Computed values

According to rev-vdW-DF2, Ru(EtCp)2 adsorbed on Ru(10-15) has a shortest bond from adsorbate Ru to surface Ru of 2.68 Å, a shortest bond from adsorbate C to surface Ru of 2.11 Å, a shortest bond from adsorbate H to surface Ru of 1.89 Å, a longest C-C bond length within the adsorbate of 1.53 Å, a longest Ru-C bond length within the adsorbate of 2.32 Å and a Ru-H bond length within the adsorbate of 1.89 Å.